{"formula": "GaN", "case": "In_Ga–Mn_Ga center, charge 0, spin 2, about Cs symmetry, nucleus: Ga with 4 N at 1.94 to 1.95 Å, 3.15 Å from the atom with the most spin, mean of 2 alike", "xc": "DD-PBE0 on HSE06 geometries", "⁶⁹Ga quadrupolar coupling constant CQ [MHz]": -2.34, "spin density integrated over the atom's Voronoi cell [electrons]": 0.010}
{"formula": "β-Si3N4(0001) with 6.0 Cl and 6.0 NH per nm²", "case": "etch step (*N)2(*NH)SiCl + HF(g) → (*N)(*NH)SiClF + *NH (HF breaking the Si-N back bond (to *N)), 1.50 nm² cell", "xc": "HSE06-D3(BJ)//r2SCAN+rVV10", "remark": "one edge is a state of the slab's back", "calculated HOMO–LUMO gap of the thin slab before the step, including surface states [eV]": 4.97, "energy of the highest occupied state of the initial slab, referenced to vacuum [eV]": -7.06, "LUMO level of the slab before the etch step (E_vac = 0) [eV]": -2.09, "calculated HOMO–LUMO gap of the thin slab with the reaction products adsorbed, including surface states [eV]": 4.98}
{"formula": "aqueous-phase [Ce(CH3O3S)(H2O)8]2+", "case": "tricapped trigonal prismatic, doublet, ligand bound by 1 sulfuryl O; ligand, in any protonation state: methanesulfonate", "xc": "B3LYP-D4/C-PCM with 12 explicit outer waters", "mean r(Ce–O) to the ligand's sulfuryl O [angstrom]": 2.663, "average Ce–O distance to the coordinated water molecules [angstrom]": 2.603, "count of donated hydrogen bonds to outer-sphere water": 13, "number of hydrogen bonds accepted from outer-sphere water molecules": 6}
{"formula": "GeAsSe", "sg": "Pnna", "case": "Bi on Se's site", "xc": "r2SCAN+rVV10", "Q_Bader(Bi), q = +1 [e]": 0.57, "Q_Bader(Bi), q = 0 [e]": 0.35, "Q_Bader(Bi), q = -1 [e]": 0.12}
{"formula": "uncoated hexagonal La2O3 (0001)", "case": "ordered monolayer of the carboxylic acid C7H6O2 (R-COOH → RCOO* + H*, R = phenyl, H* on a surface anion), Γ = 4.99 molecules nm⁻², 2/cell", "xc": "rev-vdW-DF2", "remark": "includes a rearrangement of the surface", "⟨N_bonds⟩ (molecule–surface) [per molecule]": 4, "average O(molecule)–La(surface) bond distance [angstrom]": 2.71}
{"formula": "CH2CNH adsorbed on Co/Si-terminated CoSi2(110)", "xc": "rev-vdW-DF2", "nitrogen–hydrogen bond length in the adsorbate [angstrom]": 1.03}
{"formula": "TiAl3", "sg": "I4/mmm", "case": "Bi on Ti's site, rich limits set by the pure elements or spontaneous vacancies, ignoring other compounds", "xc": "PBEsol on r2SCAN geometries", "remark": "not checked against measurements", "defect formation energy of dissolved Bi, Ti-rich chemical potentials, bulk Bi reference [eV]": 3.83, "defect formation energy of dissolved Bi, Al-rich chemical potentials, bulk Bi reference [eV]": 2.21}
{"formula": "Ga2O3 with an amorphous structure", "case": "O atom (bonded to 3 Ga; 3.30 Å from the defect) at interstitial H (charge -1; as a hydroxyl; nearest metals Ga at 2.3 Å, Ga at 2.5 Å, Ga at 2.7 Å, Ga at 2.8 Å and Ga at 3.0 Å)", "xc": "LAK on r2SCAN geometries", "remark": "such values missed their lab check; a learned potential made the glass; metals trap two of the electrons; includes a lasting rearrangement of the glass", "oxygen-17 quadrupolar coupling C_Q [MHz]": 4.77}
{"formula": "thermal ALD of ZrAl3 on Al-terminated D023-ZrAl3(110) from Zr(CH3O)(MeCp)2(CH3), then AlH3(N(CH3)3)", "case": "doses: 10 Pa for 2 s then 100 Pa for 10 s, with 5 s purges", "xc": "a mean-field microkinetic model on RPBE//rev-vdW-DF2 (worse than guessing on published processes)", "remark": "this model missed its lab check; the model has no sink for the precursor's carbon, so any that stays limits growth; the cycles deposit an excess of the co-reactant's metal; the co-reactant alone keeps depositing its own metal", "net Al atom uptake per ALD cycle at 100 °C [atoms/nm²]": 300, "net Zr atom uptake per ALD cycle at 100 °C [atoms/nm²]": 0.00, "net Al atom uptake per ALD cycle at 200 °C [atoms/nm²]": 50000, "net Zr atom uptake per ALD cycle at 200 °C [atoms/nm²]": 0.00, "net Al atom uptake per ALD cycle at 300 °C [atoms/nm²]": 1.2e+06, "net Zr atom uptake per ALD cycle at 300 °C [atoms/nm²]": 0.00}
{"formula": "ferroelectric t-KNbO3(001) (P4mm) between (001)-oriented rhodium plates with no voltage across them", "case": "film of 16 cation layers, bottom termination NbO2, top termination KO, face-centred cubic Rh electrodes matched to the film lattice, ideal abrupt interfaces, single-domain, P directed away from the bottom interface", "xc": "PBEsol on r2SCAN+rVV10 geometries", "remark": "the same calculation in HSE06 missed its lab check; sensitive to the k-mesh; a band edge is near the Fermi level in r2SCAN+rVV10, so carriers may spill into the film", "electron SBH at the interface on the tail side of the polarization vector [eV]": 0.06, "n-type SBH (polarization into the interface) [eV]": -0.08, "Schottky barrier for holes ΦBp (P away from the contact) [eV]": 1.49, "hole Schottky barrier height with polarization pointing toward the interface [eV]": 1.63}
{"formula": "bare (110) face of InP", "case": "Si atom (in Cl5Si2; bonded to 2 Cl and Si, and to P of the surface) of reacted Si2Cl6 (split into Cl5Si2 (on P) and Cl (on In)), adsorption density 0.68 nm⁻²", "xc": "r2SCAN ΔSCF on r2SCAN+rVV10 geometries", "remark": "not checked against measurements; other products may be lower", "BE(Si 2p3/2) − BE(Si 2p3/2, Si bonded to 3 Cl and Si in Si2Cl6 gas) [eV]": -2.11, "initial-state contribution to the Si 2p3/2 core-level shift relative to Si bonded to 3 Cl and Si in gas-phase Si2Cl6 [eV]": -0.26, "final-state contribution to the Si 2p3/2 core-level shift relative to Si bonded to 3 Cl and Si in gas-phase Si2Cl6 [eV]": -1.85}
{"formula": "hydroxylated α-Al2O3(0001) surface bearing 15.3 bridging OH per nm²", "case": "reaction O-H* + GeF4 → O-GeF3* + HF (first ligand exchange), 1.37 nm² supercell", "xc": "r2SCAN+rVV10", "d(Ge–O) of the new bond in the product [angstrom]": 1.70}